DFT results

borosilicate glass with four B to 15 Si (modelled as Si30B8O72), one He atom, at one cell's bottleneck, in a ring of 8 Si and 8 O atoms, centred 2.14 Å from the nearest atom of the undisturbed glass, closest contact He to O 2.36 Å by r2SCAN on r2SCAN+rVV10 geometries (remark: not checked against measurements; the glass is a bond-switching model) => energy barrier for permeation from the gas phase to the highest saddle point on the most favourable path through the glass 0.24 eV, percolation barrier for diffusion through the glass, measured from the deepest site 0.24 eV
Y2Si2O7 glass, one H2O molecule, bottleneck of one cell, d(center–nearest atom) = 1.05 Å in the unperturbed host, guest–host d_min = 1.55 Å for H···O by PBE0-D3(BJ) on r2SCAN+rVV10 geometries (remark: not checked against measurements; a learned potential made the glass; bonds of the glass change; for the intact gas, which may also react with the glass; what the saddle joins is unconfirmed; the barrier is only a lower bound for its path; a lower path may be missing) => energy barrier for permeation from the gas phase to the highest saddle point on the most favourable path through the glass 1.27 eV, percolation barrier for diffusion through the glass, measured from the deepest site 2.36 eV
Zr2Al2O7 glass, one Ar atom, at one cell's bottleneck, in a ring of 1 Al, 4 Zr and 5 O atoms, centred 1.73 Å from the nearest atom of the undisturbed glass, closest contact Ar to O 2.38 Å by PBE0-D3(BJ) on r2SCAN+rVV10 geometries (remark: not checked against measurements; a learned potential made the glass; bonds of the glass change; a lower path may be missing) => energy barrier for permeation from the gas phase to the highest saddle point on the most favourable path through the glass 5.20 eV, percolation barrier for diffusion through the glass, measured from the deepest site 3.88 eV
GeS2 glass, one triplet O2 molecule, at one cell's bottleneck, in a ring of 9 Ge and 9 S atoms, centred 2.48 Å from the nearest atom of the undisturbed glass, closest contact O to S 3.00 Å by r2SCAN on r2SCAN+rVV10 geometries (remark: not checked against measurements; a learned potential made the glass; the search can miss sites where the gas takes an electron or reacts; the top is approximate, as no saddle converged) => energy barrier for permeation from the gas phase to the highest saddle point on the most favourable path through the glass 0.34 eV, percolation barrier for diffusion through the glass, measured from the deepest site 0.43 eV